Computed values

Q: What does DFT-LDA give for MgZnSe2 (#31)?
A: The hole mass (harmonic mean over directions) is 0.329 m_e.

Task: estimate the DFT-LDA result for an O_i^{×} center in Sc5Al3N8 (#99) (32-atom host supercell, chemical potentials taken from the elemental phases) (remark: doubtful: it includes the strain energy of another functional's geometry).
Answer: formation energy -1.06 eV

Task: estimate the GGA-PBEsol result for a Pb_i^{×} center in K2PbCr2O8 (#166) (26-atom host supercell).
Answer: calculated widest gap near the Fermi level 0.731 eV and calculated gap between filled and empty levels 0.000 eV

Q: What does PET-OMat-S (machine-learned potential) give for La4Y2PSb5 (#2)?
A: The shear modulus (Hill average) is 29.29 GPa, the Young's modulus (Hill average) is 74.62 GPa, the highest zone-centre vibration of the computed cell is 207.3 cm⁻¹, the energy of mixing from La6PSb5 and Y6PSb5 in the C2/m structure is 8.285 meV/atom, the Poisson's ratio (Hill average) is 0.274 and the longitudinal speed of sound in a polycrystal is 3.979 km/s.

Q: What does r2SCAN+rVV10 give for an As_S center (4-fold site) in MgMnBi2S4Br2 (#12) (1 of 12 replaced) (remark: not the ground state)?
A: The net spin moment of the cell is 14 μB and the largest spin moment on one atom is 4.452 μB.

Task: estimate the DFT-LDA result for Li2CaBr4 (#12).
Answer: calculated band gap 4.38 eV

Task: estimate the r2SCAN meta-GGA result for Ba6Ni2SiO7 (#1) (two widely spaced dopants).
Answer: calculated widest gap near the Fermi level 0.377 eV and calculated gap between filled and empty levels 0.377 eV

Q: What does OFR2 give for Y12Pb2As7Sb7 (#148) (two widely spaced dopants) (remark: doubtful: it includes the strain energy of another functional's geometry)?
A: The interaction energy of the pair (negative for attraction) is 0.025 eV.

Task: estimate the SCAN+rVV10 result for a Sb_Ge center in GeSi7 (#166) (biaxially strained by +0.8% in the (0001) plane ({111} in cubic notation), substituted fraction 1/4).
Answer: density of states within about 0.4 eV of the Fermi level 0.429 states/eV per atom

Task: estimate the r2SCAN meta-GGA result for Ti2FeIr2PdZn2 (#115).
Answer: density of states within about 0.4 eV of the Fermi level 0.262 states/eV per atom

Task: estimate the r2SCAN meta-GGA result for a Cu_Pt center (6-fold site) in Pt3Se4 (#141) (1 of 12 replaced).
Answer: density of states within about 0.4 eV of the Fermi level 0.375 states/eV per atom

Q: What does r2SCAN meta-GGA give for the (11-20) surface of La2Sc3 (R-3m) (3.4 Å film)?
A: The density of states within about 0.2 eV of the Fermi level is 2.716 states/eV per atom.

Q: What does PBEsol+DMFT give for LaRh3Ga2 (#191)?
A: The largest lasting moment of a d shell in the paramagnet is 0.038 μB and the largest instantaneous moment of a d shell is 1.192 μB.

Q: What does RS-DDH give for a Te_V center in calcium metavanadate (CaV2O6) (#12) (doped with 16.7% tellurium)?
A: The calculated widest gap near the Fermi level is 2.701 eV, the calculated gap between filled and empty levels is 1.894 eV, the net spin moment of the cell is 1 μB and the largest spin moment on one atom is 0.211 μB.

Q: What does HSEsol give for a neutral Nb-on-Ta antisite in TaNbW6 (Cmmm) (32-atom cell)?
A: The density of states within about 0.4 eV of the Fermi level is 0.336 states/eV per atom.

Task: estimate the HSE06 hybrid DFT result for the (100) surface of BaZnAlSi2 (#119) (d_slab = 6.7 Å).
Answer: calculated band gap 0.00 eV

Q: What does r2SCAN meta-GGA give for ZrRuAl (P-62m)?
A: The volume is 17.0 Å³/atom.

Task: estimate the PET-OMAD-S (machine-learned potential) result for Zr5TaAsN5 (#1) (two widely spaced dopants) (remark: doubtful: the cells may differ in a second way, such as a distortion that only some of them made, so their differences needn't come from the stated change).
Answer: interaction energy of the pair (negative for attraction) -0.502 eV

Q: What does OFR2 give for a (010) film of PdNi2P (about 8 Å thick (on the ordered crystal's own axes), with Pt for the outermost Pd)?
A: The work function is 5.07 eV.

Task: estimate the vdW-DF-cx result for a V_Cu^{×} center in BaCu2Si (#166) (32-atom host supercell, chemical potentials taken from the elemental phases) (remark: doubtful: it includes the strain energy of another functional's geometry).
Answer: formation energy 0.66 eV

Q: What does GGA-PBEsol give for the (110) surface of Ti4WCo3 (#123) (d_slab = 8.5 Å)?
A: The calculated band gap is 0.00 eV.

Q: What does MGGAC give for MgSc3Pd12 (#123)?
A: The density of states within about 0.4 eV of the Fermi level is 0.687 states/eV per atom.

Task: estimate the GGA-PBEsol result for Bi substituting for Ta in Ta2GaC MAX phase (P63/mmc) (1 in 16).
Answer: substitution energy 5.28 eV

Q: What does r2SCAN meta-GGA give for the (110) surface of SrBiF5 (#15) (d_slab = 8.4 Å)?
A: The surface energy is 0.42 J/m2.